{"formula": "tetragonal Co1 Pt4", "sg": "I4/mmm", "case": "neutral missing cobalt atom (VCo), 25-atom cell", "xc": "DFT (r2SCAN)", "mean density of states in a window of roughly ±0.4 eV centred on E_F [states/eV per atom]": 1.093, "spin polarisation near the Fermi level [%]": -20.44, "total spin magnetic moment of the cell [μB]": 14.51, "max. atomic spin moment m_s [μB]": 2.268}
{"formula": "Nb8NiPt3", "sg": "I4mm", "xc": "DFT (r2SCAN)", "mean density of states in a window of roughly ±0.4 eV centred on E_F [states/eV per atom]": 0.817, "G_H [GPa]": 59.57, "aggregate Young's modulus Y (VRH) [GPa]": 162.8, "formation energy referenced to the P4/nmm phases of Nb₂Pt and Nb₂Ni [meV per atom]": -1.322, "VRH Poisson's ratio": 0.366, "polycrystalline longitudinal elastic wave velocity v_l [km s⁻¹]": 4.976}
{"formula": "hexagonal Ga3 Sb3 Sc10", "sg": "P6̄2m", "case": "neutral native antimony interstitial (Sbᵢ), 32-atom cell, from the pure elements", "xc": "PET-OMat-S (machine-learned potential)", "E_f [eV]": -0.86}
{"formula": "(001) monoclinic Au1 Ni1 Y1 surface", "sg": "P2₁/c", "case": "10.3 Å film", "xc": "DFT (r2SCAN)", "specific surface energy [J/m2]": 1.49}
{"formula": "trigonal Mg1 Rh3 Y2", "sg": "P3̄m1", "xc": "rev-vdW-DF2", "mean density of states in a window of roughly ±0.4 eV centred on E_F [states/eV per atom]": 0.358}
{"formula": "orthorhombic Mo1 S3 Se1 W1", "sg": "Pmc2₁", "case": "isolated sheet, 2 layers", "xc": "HISS+SOC", "remark": "doubtful", "ionization energy [eV]": 6.28}
{"formula": "Zr2Ti2CrN5", "sg": "I4mm", "xc": "hybrid DFT (HSE06)", "remark": "not the ground state", "max. atomic spin moment m_s [μB]": 2.820}
{"formula": "t-hafnium(IV) oxide", "case": "bismuth on the hafnium site (BiHf), 1 in 16", "xc": "r2SCAN+D3(BJ)-ATM", "substitution energy [eV]": 8.90}
{"formula": "tetragonal Pt1 Ti2", "sg": "I4/mmm", "xc": "hybrid DFT (HSE06)", "theoretical band gap E_g [eV]": 0.00}
{"formula": "tetragonal Co2 Fe3 Rh1", "sg": "P4/mmm", "case": "neutral antisite iron on the cobalt sublattice (FeCo), 24-atom cell", "xc": "DFT (r2SCAN)", "mean density of states in a window of roughly ±0.4 eV centred on E_F [states/eV per atom]": 0.487, "spin polarisation near the Fermi level [%]": -47.96, "total spin magnetic moment of the cell [μB]": 56.44, "max. atomic spin moment m_s [μB]": 3.269}
{"formula": "monoclinic B3 O15 P3 Pb1 Sr2", "sg": "C2", "xc": "DFT (PBEsol)", "heat of formation [eV atom⁻¹]": -2.59}
{"formula": "trigonal Co8 Fe1 Ni3", "sg": "P3̄1m", "xc": "DFT (r2SCAN)", "mean density of states in a window of roughly ±0.4 eV centred on E_F [states/eV per atom]": 0.779, "spin polarisation near the Fermi level [%]": -65.72, "max. atomic spin moment m_s [μB]": 2.845}
{"formula": "L21 MnCo₂Al", "case": "lead on the manganese site (PbMn), 25% Pb", "xc": "DFT (r2SCAN)", "mean density of states in a window of roughly ±0.4 eV centred on E_F [states/eV per atom]": 0.689, "spin polarisation near the Fermi level [%]": 5.38, "total spin magnetic moment of the cell [μB]": 15.13, "max. atomic spin moment m_s [μB]": 3.236}
{"formula": "(001) monoclinic Al1 Cu1 Ti2 surface", "sg": "P2₁/m", "case": "7.5 Å film", "xc": "DFT (PBEsol)", "theoretical band gap E_g [eV]": 0.00}
{"formula": "trigonal Co4 Nb1 W1", "sg": "P3̄m1", "xc": "MS1", "mean density of states in a window of roughly ±0.4 eV centred on E_F [states/eV per atom]": 1.316}
{"formula": "monoclinic Ba2 Ca1 Pb1 Se4", "sg": "P2/m", "xc": "PBEsol+D3(BJ)", "remark": "doubtful: it includes the strain energy of another functional's geometry", "heat of formation [eV atom⁻¹]": -1.63}